PuCu₂I₈ in No. 12 | r2SCAN+U+rVV10 | E above hull: 44 meV per atom | ρ_calc: 5.33 g/cc | spin-orbit-corrected formation energy per atom: -0.607 eV atom⁻¹
Pt₂B in No. 14 | r2SCAN | mean Pt Bader volume: 16.4 Å3 | mean B Bader volume: 6.0 Å3
NaZnMoO₅H in No. 62 | r2SCAN shifted to the HSE06 gap | refractive index na at 589 nm: 1.91 | index of refraction along b at a wavelength of 589 nm: 1.90 | refractive index at 589 nm for light polarized along c: 1.94
Mg2IrCu in Fm-3m | r2SCAN | cell volume per atom: 14.8 Å3/atom
In₃Na₄AsS₈ in No. 166 | r2SCAN shifted to the HSE06 gap | theoretical energy difference ΔE (absorption onset minus band gap): 0.59 eV | direct-transition absorption onset at α = 10 × 10⁴ cm⁻¹: 2.95 eV | α_direct at λ = 589 nm: 0.00 per μm | maximum theoretical PV efficiency for a 0.5-micrometer-thick absorber (direct absorption only): 5.7 %
Mo₂La₂O₇ in No. 88 | r2SCAN+U | saturation magnetisation μ_0M_s: 0.31 T
Y4NiSn8 in Pmm2 | r2SCAN | shortest Ni–Sn distance: 2.45 Å | nearest-neighbour spacing d(Sn–Sn): 2.91 Å | shortest Y–Sn distance: 3.15 Å
GaFeHf in No. 38 | r2SCAN | C11: 246 GPa | C12: 72.1 GPa | C13: 81.4 GPa | C22: 266 GPa | C23: 81.1 GPa | C33: 269 GPa